Computed values

| compound | symmetry | case | method | remark | electron band mass [mₑ] |
|---|---|---|---|---|---|
| α-Bi2SeO5 | - | +1.5% strain applied along the [001] axis | PBE+D3(BJ) | - | 0.61 |
| molybdenum tungsten sulfide (Mo3WS8) | Imm2 | (010) biaxial strain, ε = +0.5% | DFT (LDA) | doubtful | 0.55 |